Relaxed structures from a DFT study of Li on B's site in Al7BN8 (Cm)

They can include metastable forms and reference structures, such as a clean host or a free molecule. Learned potentials proposed many of the starting structures, and made any amorphous part.

A periodic cell (Al105B14LiN120, atomic moments summing to 1.4 μB), relaxed in r2SCAN:
240
Lattice="9.7746 -9.1373 5.2844 -9.7746 -9.1373 -5.2844 4.8652 -9.1373 -10.5552" pbc="T T T"
N -1.747 -20.033 -13.274
N -1.741 -16.512 -13.273
Al -4.879 -16.679 -13.168
Al 0.043 -22.866 -13.128
Al 0.048 -13.684 -13.127
Li -2.19 -18.325 -12.391
N 0.837 -21.347 -12.28
N 0.564 -18.281 -12.281
N -4.246 -15.209 -12.273
N 0.835 -15.204 -12.278
Al -2.402 -15.132 -12.268
N 2.977 -21.328 -10.67
N 2.978 -15.222 -10.671
N -1.919 -12.171 -10.672
Al 4.87 -21.324 -10.55
Al -4.91 -15.222 -10.558
Al -0.023 -12.178 -10.552
Al 4.866 -9.14 -10.551
N 3.118 -24.364 -10.535
Al 0.114 -21.326 -10.536
Al 0.028 -18.273 -10.505
N 3.1 -18.276 -10.539
N -1.767 -15.218 -10.53
Al 0.116 -15.222 -10.531
Al 4.871 -15.227 -10.55
N 3.119 -12.185 -10.534
N -1.822 -18.27 -10.255
Al 2.47 -10.695 -9.655
N 5.481 -25.906 -9.642
Al 2.477 -22.877 -9.642
N 5.488 -22.82 -9.631
N 0.623 -19.794 -9.621
Al 2.497 -19.777 -9.638
N 5.474 -19.82 -9.632
N 0.625 -16.755 -9.62
Al 2.498 -16.773 -9.638
N -4.296 -16.714 -9.622
Al -2.416 -16.659 -9.559
N 5.474 -16.731 -9.632
N -4.282 -13.729 -9.639
Al -2.401 -13.72 -9.637
N 0.599 -13.674 -9.631
Al 2.48 -13.673 -9.641
N 5.488 -13.731 -9.631
N 0.595 -10.682 -9.635
N 5.483 -10.645 -9.645
Al 4.939 -22.837 -7.855
Al -4.821 -13.694 -7.861
Al 0.061 -13.716 -7.853
Al 4.941 -13.714 -7.854
Al -4.82 -10.67 -7.861
Al 4.904 -10.733 -7.885
Al 0.07 -10.646 -7.854
N 3.022 -22.962 -7.799
N 7.904 -22.632 -7.782
N 7.908 -19.906 -7.794
Al 0.066 -19.816 -7.847
Al 4.943 -19.781 -7.85
Al 9.825 -19.804 -7.848
N 3.027 -19.67 -7.794
N 3.027 -16.88 -7.793
Al 4.944 -16.77 -7.849
Al 0.067 -16.733 -7.845
N 7.909 -16.651 -7.797
Al 9.824 -16.747 -7.849
N 7.9 -13.925 -7.778
N -1.854 -13.825 -7.793
N 3.023 -13.588 -7.798
N -6.735 -10.784 -7.814
N 2.994 -10.813 -7.806
N -1.848 -10.533 -7.797
N 2.99 -7.459 -7.807
N -1.854 -16.588 -7.737
N 0.65 -21.326 -6.984
Al 2.489 -21.318 -6.977
N 5.689 -21.308 -7.011
B 7.334 -21.299 -7.008
N 10.418 -21.312 -6.983
N 0.806 -18.275 -7.012
B 2.444 -18.274 -6.995
N 5.531 -18.276 -6.984
Al 7.37 -18.275 -6.97
N 10.582 -18.275 -7.005
N -4.075 -15.223 -7.005
B -2.437 -15.223 -6.971
N 0.651 -15.224 -6.982
Al 2.491 -15.231 -6.976
N 5.688 -15.244 -7.011
B 7.335 -15.245 -7.013
N 10.417 -15.239 -6.984
Al 7.377 -12.272 -6.995
B -7.314 -12.204 -7.007
N -4.229 -12.183 -7.003
Al -2.39 -12.179 -6.98
N 0.808 -12.186 -7.01
B 2.432 -12.189 -6.998
N 5.529 -12.204 -6.988
N -4.065 -9.137 -7.021
B -2.431 -9.137 -7.003
N 0.671 -9.137 -6.994
Al 2.52 -9.137 -6.98
N 5.305 -9.135 -7.011
N -6.793 -12.214 -5.471
N 2.969 -18.275 -5.4
N 12.738 -18.274 -5.387
N -1.915 -15.219 -5.379
N 7.854 -15.241 -5.386
N 2.967 -12.182 -5.397
N -1.887 -9.136 -5.412
N 2.965 -6.092 -5.399
N 3.129 -21.32 -5.254
Al 5.007 -21.316 -5.253
Al 0.121 -18.275 -5.251
Al 4.87 -18.276 -5.27
Al 9.882 -18.275 -5.251
Al -0.014 -15.227 -5.268
N 3.13 -15.23 -5.253
Al 5.008 -15.234 -5.253
Al 9.749 -15.233 -5.269
Al -4.892 -12.18 -5.287
N -1.749 -12.189 -5.256
Al 0.122 -12.188 -5.254
Al 4.867 -12.191 -5.276
N -6.636 -9.141 -5.257
Al -4.751 -9.141 -5.261
Al 0.006 -9.138 -5.281
Al 0.12 -6.086 -5.255
N 8.009 -18.275 -5.247
N 8.006 -12.192 -5.249
N 3.088 -9.137 -5.224
Al 4.96 -9.136 -5.188
N 0.607 -19.824 -4.357
Al 2.489 -19.83 -4.365
N 5.493 -19.771 -4.353
Al 7.373 -19.762 -4.355
Al -2.396 -16.782 -4.358
N 5.492 -16.78 -4.352
Al 7.373 -16.787 -4.356
N 0.608 -16.726 -4.356
Al 2.49 -16.721 -4.365
N 10.369 -16.729 -4.352
Al 12.242 -16.717 -4.372
N -4.288 -13.676 -4.352
Al -2.403 -13.665 -4.357
N 0.611 -13.732 -4.355
Al 2.489 -13.739 -4.369
N 5.491 -13.684 -4.354
Al 7.372 -13.691 -4.357
Al -7.268 -10.687 -4.42
N -4.229 -10.686 -4.393
Al -2.368 -10.687 -4.38
Al 2.473 -10.64 -4.351
Al -7.275 -7.603 -4.428
N -4.235 -7.591 -4.389
Al -2.367 -7.588 -4.379
N 0.595 -7.635 -4.35
Al 2.471 -7.635 -4.351
N 0.609 -4.543 -4.357
Al 2.488 -4.536 -4.368
N 10.371 -13.736 -4.348
Al 7.357 -10.751 -4.282
N 5.478 -10.697 -4.338
N 0.597 -10.64 -4.35
Al 0.073 -16.765 -2.577
Al 9.844 -16.766 -2.57
Al 4.954 -16.742 -2.576
Al 0.072 -13.693 -2.581
Al 4.954 -13.719 -2.576
Al 9.832 -13.695 -2.571
Al -4.782 -10.72 -2.622
Al 0.059 -10.671 -2.571
Al 4.943 -10.655 -2.557
Al -4.763 -7.566 -2.61
Al 0.058 -7.607 -2.571
Al 4.942 -7.619 -2.556
Al 0.072 -4.583 -2.581
N -1.845 -16.879 -2.518
N 7.926 -16.88 -2.514
N 3.037 -16.628 -2.526
N 3.036 -13.823 -2.531
N -1.841 -13.585 -2.52
N 7.917 -13.586 -2.509
N -1.857 -10.78 -2.521
N 7.92 -10.82 -2.457
N 3.03 -10.537 -2.513
N 3.029 -7.741 -2.513
N -1.861 -7.498 -2.519
N -1.842 -4.693 -2.518
N 3.037 -4.458 -2.535
N 0.661 -18.276 -1.713
Al 2.503 -18.278 -1.706
Al -2.384 -15.231 -1.705
N 0.819 -15.225 -1.744
B 2.457 -15.215 -1.729
N 5.544 -15.229 -1.717
Al 7.384 -15.233 -1.697
N 10.58 -15.225 -1.726
B 12.204 -15.223 -1.714
B -2.428 -12.204 -1.709
N 0.656 -12.183 -1.714
Al 2.496 -12.185 -1.7
N 5.699 -12.189 -1.721
B 7.335 -12.191 -1.689
Al -2.421 -9.142 -1.708
N 0.817 -9.139 -1.733
B 2.449 -9.138 -1.71
N 5.541 -9.137 -1.71
Al 7.383 -9.136 -1.685
B -2.425 -6.071 -1.706
N 0.655 -6.095 -1.714
Al 2.495 -6.092 -1.7
N 0.818 -3.052 -1.745
Al -2.382 -3.045 -1.704
N 2.983 -15.203 -0.176
N 7.859 -12.193 -0.096
N 2.979 -9.139 -0.119
Al 0.129 -15.221 0.012
Al 4.883 -15.233 -0.001
N 8.023 -15.224 0.027
N 3.132 -12.178 0.026
Al 5.008 -12.186 0.034
Al 9.76 -12.185 0.014
Al 0.12 -9.138 0.02
Al 4.88 -9.137 0.01
N 8.018 -9.137 0.039
N 3.132 -6.099 0.026
Al 5.008 -6.089 0.034
Al 0.131 -3.055 0.012
Al 2.504 -13.672 0.917
N 5.488 -13.737 0.933
Al 7.373 -13.747 0.928
Al 2.493 -10.688 0.917
N 5.497 -10.636 0.928
Al 7.379 -10.629 0.926
Al 2.493 -7.589 0.917
N 5.498 -7.64 0.928
Al 2.505 -4.604 0.917
Al 9.849 -10.65 2.707
N 7.93 -10.534 2.767
B 7.346 -9.137 3.566

A periodic cell (Al42B5LiN48, charge +3, atomic moments summing to 0.7 μB), relaxed in r2SCAN with forces of up to 0.22 eV/Å left:
96
Lattice="9.7657 0 0.0055 4.8829 -9.1373 0.0027 -0.0177 0 -10.5579" pbc="T T T"
Al 4.873 -3.065 -10.541
Al 4.999 -0.005 -10.531
Al 2.35 -1.527 -10.088
Al 7.278 -7.585 -9.939
Al 12.276 -7.589 -9.775
Al 7.374 -1.569 -9.793
N 5.446 -7.637 -9.658
Al 2.466 -4.631 -9.652
Al 7.354 -4.537 -9.664
N 10.351 -1.522 -9.651
N 10.393 -7.597 -9.647
N 5.488 -4.553 -9.626
N 10.36 -4.614 -9.624
N 5.481 -1.555 -9.633
N 7.872 -7.495 -8.072
Al 4.838 -7.606 -7.893
Al 4.963 -4.617 -7.869
Al 9.796 -4.569 -7.88
N 7.739 -1.702 -7.86
Al 9.677 -1.58 -7.917
Al 10.573 -7.599 -7.834
N 12.632 -7.467 -7.832
N 3.068 -4.782 -7.825
N 7.916 -4.433 -7.798
Al 5.721 -1.576 -7.828
N 7.861 -8.638 -7.701
N 5.531 -6.15 -7.016
N 10.606 -6 -6.956
N 5.715 -3.165 -6.954
N 10.427 -3.011 -7.025
N 0.205 -0.04 -7.015
B 12.236 -6.075 -6.948
Al 7.34 -5.966 -6.924
B 7.335 -3.172 -6.942
N 5.619 -0.02 -6.924
Al 7.633 -0.018 -6.883
Al 2.358 -3.512 -6.785
Li 2.074 -0.62 -6.532
N 12.761 -6.091 -5.409
N 7.874 -3.073 -5.418
Al 4.894 -6.119 -5.264
N 8.005 -6.118 -5.261
N 3.118 -3.05 -5.252
Al 4.907 -9.134 -5.165
Al 9.873 -6.1 -5.221
Al 5.003 -3.068 -5.225
Al 9.752 -3.036 -5.249
Al 4.885 -0.02 -5.196
N 7.949 -0.015 -5.115
N 3.065 -0.048 -4.977
N 5.495 -4.618 -4.357
Al 7.372 -4.62 -4.354
N 10.398 -4.538 -4.367
N 5.489 -7.595 -4.343
Al 7.377 -7.599 -4.306
N 10.387 -7.615 -4.334
Al 12.232 -7.638 -4.312
Al 2.506 -4.576 -4.301
N 5.5 -1.556 -4.325
N 10.382 -1.559 -4.349
Al 7.346 -1.532 -4.318
Al 2.502 -1.593 -4.229
Al 4.957 -7.624 -2.572
Al 9.838 -7.594 -2.571
Al 4.974 -4.568 -2.575
Al 9.838 -4.589 -2.586
Al 4.966 -1.562 -2.556
Al 9.83 -1.526 -2.572
N 12.809 -7.747 -2.493
N 7.924 -7.424 -2.484
N 7.928 -4.691 -2.546
N 3.054 -4.457 -2.511
N 7.924 -1.412 -2.5
N 3.039 -1.73 -2.431
Al 7.408 -9.117 -1.812
B 7.354 -6.07 -1.754
B 2.463 -3.09 -1.756
B 7.334 -0.008 -1.755
N 5.712 -6.09 -1.738
N 10.432 -6.085 -1.708
Al 12.263 -6.098 -1.712
N 5.549 -3.067 -1.689
Al 7.381 -3.069 -1.728
N 10.6 -3.063 -1.734
N 0.686 -0.013 -1.727
N 5.698 -0.006 -1.732
N 7.876 -6.038 -0.171
N 7.88 -0.012 -0.152
N 3 -3.117 -0.11
N 8.019 -9.128 -0.033
Al 14.634 -9.135 -0.031
Al 5.002 -6.066 -0.008
Al 9.769 -6.101 -0.006
N 12.913 -6.077 0.004
N 8.032 -3.076 -0.005
Al 9.879 -3.106 -0.006

A periodic cell (Al42B5LiN48, charge +4), relaxed in HSE06 with forces of up to 0.41 eV/Å left:
96
Lattice="9.7657 0 0.0055 4.8829 -9.1373 0.0027 -0.0177 0 -10.5579" pbc="T T T"
Al 4.877 -3.063 -10.554
Al 5.008 -0.003 -10.527
Al 2.321 -1.552 -10.154
Al 7.224 -7.597 -10.055
Al 12.268 -7.59 -9.787
Al 7.362 -1.57 -9.802
Al 2.468 -4.634 -9.666
Al 7.354 -4.529 -9.666
N 10.34 -1.522 -9.662
N 5.448 -7.637 -9.649
N 10.38 -7.595 -9.631
N 10.365 -4.603 -9.626
N 5.489 -4.549 -9.629
N 5.473 -1.556 -9.636
Al 4.819 -7.599 -7.891
Al 4.951 -4.606 -7.879
Al 9.807 -4.555 -7.884
N 7.732 -1.72 -7.863
Al 9.65 -1.585 -7.939
N 7.867 -7.679 -7.819
Al 10.628 -7.587 -7.825
N 12.63 -7.454 -7.83
N 3.069 -4.793 -7.836
N 7.928 -4.411 -7.805
Al 5.724 -1.571 -7.832
N 7.816 -8.73 -7.469
N 5.53 -6.146 -7.022
B 12.25 -6.066 -6.955
N 10.622 -5.979 -6.957
N 5.728 -3.166 -6.958
N 10.446 -2.984 -7.032
N 0.153 -0.043 -7.023
Al 7.292 -5.834 -6.863
B 7.337 -3.144 -6.948
N 5.638 -0.013 -6.932
Al 7.661 -0.028 -6.885
Al 2.353 -3.556 -6.772
Li 1.889 -0.877 -6.487
N 12.761 -6.077 -5.417
N 7.876 -3.067 -5.425
Al 4.886 -6.114 -5.26
N 8.017 -6.107 -5.26
N 3.127 -3.043 -5.263
Al 9.755 -3.016 -5.255
Al 4.892 -9.115 -5.163
Al 9.891 -6.083 -5.224
Al 5.012 -3.067 -5.229
Al 4.921 -0.011 -5.212
N 3.065 -0.026 -5.096
N 7.942 -0.006 -5.109
N 5.5 -4.616 -4.357
N 10.396 -4.518 -4.368
N 10.411 -1.534 -4.37
N 5.496 -7.588 -4.345
Al 7.379 -7.591 -4.319
N 10.38 -7.604 -4.336
Al 12.23 -7.631 -4.312
Al 2.506 -4.559 -4.299
Al 7.378 -4.607 -4.337
N 5.492 -1.547 -4.329
Al 7.345 -1.522 -4.316
Al 2.535 -1.58 -4.246
Al 4.96 -7.619 -2.572
Al 9.849 -7.592 -2.568
Al 4.981 -4.563 -2.574
Al 9.848 -4.586 -2.583
Al 4.982 -1.554 -2.554
Al 9.847 -1.519 -2.583
N 12.809 -7.747 -2.491
N 7.928 -7.431 -2.486
N 7.933 -4.706 -2.534
N 3.057 -4.444 -2.514
N 7.933 -1.406 -2.5
N 3.056 -1.713 -2.446
Al 7.418 -9.124 -1.822
B 7.353 -6.063 -1.772
B 2.473 -3.107 -1.761
B 7.341 -0.001 -1.759
N 5.731 -6.091 -1.734
N 10.436 -6.083 -1.706
Al 12.267 -6.093 -1.716
N 5.559 -3.063 -1.698
Al 7.389 -3.066 -1.73
N 10.616 -3.056 -1.742
N 0.698 -0.005 -1.721
N 5.709 0 -1.73
N 7.87 -0.011 -0.163
N 7.889 -6.04 -0.149
N 3.004 -3.13 -0.146
Al 4.996 -6.053 -0.009
Al 9.78 -6.097 0.001
N 12.915 -6.082 -0.003
N 8.03 -3.075 -0.009
Al 9.872 -3.108 -0.02
N 3.138 0 -0.018
Al 9.733 -0.004 -0.04

A periodic cell (Al42B5LiN48, charge +3, net moment 1 μB), relaxed in HSE06 with forces of up to 0.38 eV/Å left:
96
Lattice="9.7657 0 0.0055 4.8829 -9.1373 0.0027 -0.0177 0 -10.5579" pbc="T T T"
N 3.114 0 -10.554
N 12.895 -6.081 -10.534
Al 4.872 -3.064 -10.535
N 7.996 -3.057 -10.535
Al 4.991 -0.015 -10.536
Al 2.324 -1.533 -10.099
Al 7.383 -1.469 -9.873
N 5.457 -7.639 -9.662
Al 7.349 -7.614 -9.699
N 10.377 -7.608 -9.656
Al 12.23 -7.575 -9.705
Al 2.453 -4.621 -9.658
N 10.317 -1.523 -9.695
N 5.482 -4.552 -9.607
N 10.332 -4.61 -9.614
Al 7.347 -4.54 -9.638
N 5.494 -1.565 -9.631
Al 4.806 -7.446 -7.973
Al 9.586 -1.632 -8.011
N 7.79 -1.262 -8.038
N 7.983 -7.558 -7.949
Al 9.884 -7.595 -7.888
Al 4.938 -4.597 -7.858
Al 9.792 -4.597 -7.855
N 12.723 -7.372 -7.807
N 3.036 -4.706 -7.827
Al 5.872 -1.598 -7.842
N 7.895 -4.458 -7.719
N 1.798 -0.146 -7.557
N 5.54 -9.094 -7.114
N 5.53 -6.118 -6.994
N 10.596 -6.067 -6.994
B 12.203 -6.098 -6.986
N 10.364 -2.992 -7.041
Al 12.26 -8.942 -6.942
Al 7.369 -6.154 -6.948
N 5.796 -3.192 -6.916
Li 3.455 -0.067 -6.854
N 5.471 -0.024 -6.937
Al 2.338 -3.4 -6.813
B 7.262 -3.519 -6.72
N 12.759 -6.079 -5.421
N 7.874 -3.142 -5.392
Al 4.887 -6.103 -5.266
Al 9.755 -3.064 -5.259
N 3.134 -3.039 -5.265
N 8.037 -0.005 -5.26
N 8.022 -6.121 -5.237
Al 9.901 -6.109 -5.233
Al 5.01 -3.061 -5.2
Al 0.124 0.001 -5.151
Al 4.964 -0.015 -5.087
N 3.14 -0.022 -4.963
N 5.52 -7.587 -4.355
N 10.41 -4.543 -4.374
N 10.379 -1.573 -4.368
Al 7.413 -1.523 -4.353
Al 7.42 -7.593 -4.281
N 10.458 -7.604 -4.316
Al 12.304 -7.623 -4.338
Al 7.373 -4.677 -4.289
Al 2.519 -4.568 -4.317
N 5.494 -4.617 -4.338
Al 2.512 -1.566 -4.28
N 5.571 -1.564 -4.313
Al 4.981 -7.613 -2.571
Al 9.86 -7.588 -2.557
Al 4.972 -4.564 -2.557
Al 9.855 -4.593 -2.585
Al 4.976 -1.559 -2.55
Al 9.853 -1.527 -2.57
N 12.832 -7.738 -2.528
N 7.942 -7.416 -2.457
N 7.943 -4.703 -2.499
N 3.054 -4.446 -2.514
N 3.042 -1.726 -2.455
N 7.949 -1.405 -2.525
Al 7.427 -9.103 -1.775
B 12.238 -9.103 -1.761
B 2.476 -3.088 -1.764
N 5.726 -6.087 -1.734
B 7.366 -6.087 -1.695
N 10.449 -6.081 -1.7
Al 12.28 -6.098 -1.7
N 5.558 -3.063 -1.683
Al 7.392 -3.063 -1.721
N 10.611 -3.064 -1.744
N 0.705 -0.007 -1.744
N 5.71 -0.003 -1.741
N 12.754 -9.08 -0.237
Al 14.627 -9.103 -0.056
N 7.857 -6.068 -0.126
N 2.993 -3.115 -0.132
Al 5.019 -6.073 -0.006
Al 9.751 -6.107 -0.007
Al 9.862 -3.114 -0.026

A periodic cell (Al42B5LiN48, charge +2, net moment 2 μB), relaxed in HSE06 with forces of up to 0.25 eV/Å left:
96
Lattice="9.7657 0 0.0055 4.8829 -9.1373 0.0027 -0.0177 0 -10.5579" pbc="T T T"
N 7.995 -9.136 -10.531
Al 5.017 -6.088 -10.55
N 12.91 -6.074 -10.535
Al 4.861 -3.066 -10.535
N 7.988 -3.064 -10.543
Al 4.997 -0.014 -10.535
Al 2.316 -1.513 -10.001
Al 7.378 -1.474 -9.875
Al 7.386 -7.587 -9.672
N 10.437 -7.613 -9.687
Al 12.278 -7.578 -9.695
N 10.283 -1.54 -9.699
N 5.485 -7.657 -9.648
Al 2.454 -4.621 -9.648
N 5.486 -4.555 -9.611
N 10.329 -4.622 -9.616
Al 7.352 -4.545 -9.635
N 5.487 -1.569 -9.643
N 8.114 -7.36 -8.019
Al 9.552 -1.661 -7.991
N 7.754 -1.266 -8.044
Al 4.895 -7.537 -7.922
Al 9.924 -7.545 -7.925
Al 4.94 -4.61 -7.858
Al 9.781 -4.631 -7.852
N 12.78 -7.37 -7.798
N 3.043 -4.664 -7.82
Al 5.841 -1.578 -7.847
N 7.884 -4.403 -7.719
N 1.755 -0.608 -7.472
N 0.606 -0.117 -7.105
N 10.339 -9.133 -6.955
Al 12.251 -8.933 -6.95
N 5.546 -6.123 -6.992
Al 7.392 -6.112 -6.968
N 10.645 -6.067 -6.983
B 12.227 -6.086 -6.966
N 10.316 -3.051 -7.032
Li 8.184 -8.92 -6.884
N 5.768 -3.18 -6.916
Al 2.321 -3.321 -6.841
B 7.246 -3.48 -6.73
N 12.772 -6.077 -5.408
N 7.856 -3.128 -5.385
Al 4.897 -6.109 -5.27
Al 9.742 -3.079 -5.258
N 3.113 -3.036 -5.267
N 8.02 -0.004 -5.262
N 8.023 -6.112 -5.238
Al 9.904 -6.115 -5.24
Al 4.989 -3.063 -5.204
Al 0.118 -0.025 -5.189
Al 4.938 -0.017 -5.128
N 3.117 -0.009 -4.974
N 5.509 -7.606 -4.365
N 10.404 -4.554 -4.369
N 10.367 -1.585 -4.363
Al 7.394 -1.513 -4.358
Al 7.408 -7.583 -4.282
N 10.449 -7.615 -4.325
Al 12.299 -7.628 -4.343
Al 7.365 -4.669 -4.299
Al 2.512 -4.562 -4.326
N 5.486 -4.617 -4.338
Al 2.5 -1.559 -4.285
N 5.549 -1.56 -4.323
Al 4.978 -7.623 -2.579
Al 9.859 -7.593 -2.564
Al 4.964 -4.569 -2.555
Al 9.853 -4.598 -2.587
Al 4.967 -1.558 -2.556
Al 9.845 -1.53 -2.572
N 12.829 -7.737 -2.529
N 7.94 -7.422 -2.459
N 7.94 -4.697 -2.512
N 3.048 -4.44 -2.512
N 3.035 -1.72 -2.456
N 7.938 -1.405 -2.53
Al 7.423 -9.108 -1.754
B 12.237 -9.103 -1.76
B 2.462 -3.071 -1.76
N 5.719 -6.096 -1.736
B 7.367 -6.087 -1.697
N 10.449 -6.085 -1.704
Al 12.281 -6.097 -1.696
N 5.549 -3.064 -1.687
Al 7.384 -3.065 -1.724
N 10.603 -3.068 -1.747
N 0.702 -0.012 -1.746
N 5.706 -0.008 -1.744
N 12.769 -9.085 -0.243
N 7.858 -6.061 -0.159
Al 4.874 -9.115 -0.056
N 2.977 -3.093 -0.107
Al 9.754 -6.121 -0.006
Al 9.857 -3.121 -0.028

A periodic cell (Al42B5LiN48, charge +1, net moment 1 μB), relaxed in HSE06 with forces of up to 0.34 eV/Å left:
96
Lattice="9.7657 0 0.0055 4.8829 -9.1373 0.0027 -0.0177 0 -10.5579" pbc="T T T"
N 7.971 -3.064 -10.55
N 7.987 -9.133 -10.507
N 12.894 -6.046 -10.527
Al 4.824 -3.041 -10.523
Al 4.987 -0.009 -10.522
Al 7.4 -1.462 -9.871
N 5.496 -7.649 -9.688
Al 7.393 -7.572 -9.689
N 10.431 -7.605 -9.673
Al 12.28 -7.559 -9.68
N 10.193 -1.523 -9.739
Al 2.278 -1.421 -9.714
Al 2.447 -4.58 -9.625
N 10.32 -4.611 -9.615
N 5.463 -4.544 -9.608
Al 7.333 -4.531 -9.632
N 5.502 -1.559 -9.64
N 8.086 -7.367 -8.014
Al 9.562 -1.659 -7.989
N 7.766 -1.257 -8.037
Al 4.996 -7.632 -7.936
Al 9.894 -7.575 -7.909
Al 4.899 -4.62 -7.851
N 12.841 -7.362 -7.809
N 2.999 -4.583 -7.776
Al 9.793 -4.642 -7.843
Al 5.854 -1.573 -7.844
N 7.874 -4.41 -7.722
N 2.008 -1.106 -7.684
N 0.885 -0.281 -7.183
Al 12.272 -8.912 -6.962
N 5.544 -6.15 -7.007
Al 7.388 -6.1 -6.968
N 10.648 -6.091 -6.991
B 12.236 -6.035 -6.966
N 10.254 -3.084 -7.017
N 10.366 -9.133 -6.949
N 5.763 -3.184 -6.921
Al 2.316 -3.018 -6.902
Li 7.884 -8.866 -6.833
B 7.239 -3.487 -6.731
N 12.773 -6.075 -5.406
N 7.844 -3.138 -5.379
Al 4.894 -6.123 -5.284
Al 9.738 -3.107 -5.255
N 3.109 -3.023 -5.261
Al 0.238 -0.081 -5.275
N 8.093 -0.013 -5.295
N 8.027 -6.12 -5.236
Al 9.917 -6.128 -5.245
Al 4.978 -3.063 -5.207
Al 4.915 -0.022 -5.154
N 3.1 -0.013 -4.946
N 5.519 -7.628 -4.397
Al 12.321 -7.643 -4.364
N 10.398 -4.575 -4.359
Al 2.508 -4.544 -4.351
N 10.378 -1.618 -4.355
Al 7.408 -1.505 -4.377
Al 7.41 -7.581 -4.259
N 10.46 -7.635 -4.332
Al 7.359 -4.673 -4.3
N 5.478 -4.625 -4.342
Al 2.508 -1.576 -4.251
N 5.553 -1.553 -4.331
Al 4.977 -7.626 -2.607
Al 9.859 -7.596 -2.568
Al 4.947 -4.565 -2.557
Al 9.853 -4.597 -2.583
Al 4.968 -1.55 -2.557
Al 9.838 -1.529 -2.578
N 12.826 -7.727 -2.538
N 7.933 -4.695 -2.513
N 3.039 -4.426 -2.504
N 7.928 -1.401 -2.536
N 7.937 -7.426 -2.442
N 3.041 -1.711 -2.434
B 12.228 -9.092 -1.759
N 0.694 -0.006 -1.769
Al 7.414 -9.127 -1.711
N 5.711 -6.095 -1.745
B 7.364 -6.084 -1.693
N 10.444 -6.088 -1.702
Al 12.278 -6.081 -1.697
N 5.531 -3.06 -1.681
Al 7.368 -3.062 -1.724
N 10.593 -3.064 -1.746
B 2.449 -3.032 -1.709
N 5.7 -0.003 -1.739
N 12.757 -9.062 -0.25
N 7.857 -6.043 -0.158
Al 14.629 -9.107 -0.079
Al 5.019 -6.074 0.004
Al 9.758 -6.11 0.001
Al 9.853 -3.106 -0.031
N 2.933 -3.01 -0.04

A periodic cell (Al42B5LiN48, net moment 2 μB), relaxed in HSE06 with forces of up to 0.14 eV/Å left:
96
Lattice="9.7657 0 0.0055 4.8829 -9.1373 0.0027 -0.0177 0 -10.5579" pbc="T T T"
Al -0.001 0.001 -10.556
Al 5.006 -6.078 -10.541
N 12.899 -6.089 -10.534
Al 9.888 -3.06 -10.54
N 8.015 -3.05 -10.538
N 3.119 -0.001 -10.521
Al 5.001 0 -10.538
Al 7.377 -7.591 -9.683
N 10.399 -7.589 -9.67
Al 12.257 -7.588 -9.67
Al 7.374 -1.551 -9.676
Al 2.493 -1.549 -9.685
N 5.518 -1.548 -9.676
N 5.485 -7.629 -9.644
Al 2.485 -4.612 -9.636
N 10.366 -4.598 -9.623
N 5.481 -4.536 -9.627
Al 7.368 -4.526 -9.631
N 10.366 -1.508 -9.641
N 8.019 -7.406 -7.977
N 3.139 -1.738 -7.983
Al 9.852 -7.568 -7.894
Al 4.886 -7.536 -7.894
Al 4.973 -1.573 -7.9
Al 9.765 -1.602 -7.892
N 12.747 -7.488 -7.804
N 3.021 -4.779 -7.782
Al 4.938 -4.572 -7.85
Al 9.818 -4.568 -7.848
N 7.906 -4.361 -7.78
N 7.86 -1.65 -7.809
Li 2.73 -0.021 -7.158
N 5.534 -6.084 -6.991
N 10.602 -6.08 -6.997
B 12.213 -6.087 -7.005
Al 7.38 -6.016 -7
Al 2.495 -3.122 -7.003
N 5.72 -3.058 -7.001
N 10.415 -3.055 -6.991
B 7.325 -3.045 -7.008
N 0.396 0 -7.015
N 5.459 -0.002 -7.005
Al 7.345 0 -6.988
N 12.751 -6.102 -5.391
N 7.867 -3.036 -5.395
Al 4.876 -6.088 -5.28
N 8.007 -6.085 -5.253
Al 9.89 -6.088 -5.256
N 3.124 -3.055 -5.257
Al 9.759 -3.051 -5.278
Al 5.006 -3.049 -5.26
Al 9.85 -9.136 -5.228
Al 0.053 0 -5.183
N 7.95 0 -5.236
N 3.102 0.001 -4.921
Al 2.495 -4.556 -4.371
N 5.497 -4.594 -4.359
Al 7.378 -4.582 -4.37
N 10.38 -4.542 -4.356
N 5.483 -7.587 -4.342
N 10.392 -7.613 -4.332
Al 12.261 -7.625 -4.341
Al 7.356 -7.497 -4.261
Al 2.471 -1.642 -4.27
N 10.364 -1.552 -4.34
N 5.509 -1.523 -4.337
Al 7.378 -1.511 -4.343
Al 4.953 -7.619 -2.554
Al 9.85 -7.592 -2.556
Al 4.96 -4.558 -2.582
Al 9.842 -4.579 -2.579
Al 4.967 -1.543 -2.561
Al 9.837 -1.518 -2.551
N 12.807 -7.747 -2.503
N 7.93 -7.451 -2.462
N 7.925 -4.685 -2.532
N 3.043 -4.452 -2.533
N 3.048 -1.682 -2.471
N 7.926 -1.389 -2.506
N 10.597 -9.136 -1.738
N 5.713 -6.082 -1.738
B 7.353 -6.066 -1.704
N 10.437 -6.078 -1.707
Al 12.274 -6.087 -1.695
B 2.47 -3.076 -1.703
N 5.555 -3.056 -1.712
Al 7.392 -3.051 -1.699
N 10.596 -3.054 -1.735
N 0.675 0.001 -1.719
Al 2.514 0.001 -1.69
B 7.35 0 -1.718
N 7.86 -6.05 -0.169
N 2.976 -3.087 -0.176
N 7.885 0 -0.139
Al 9.761 -6.088 0.004
Al 4.878 -3.048 -0.002
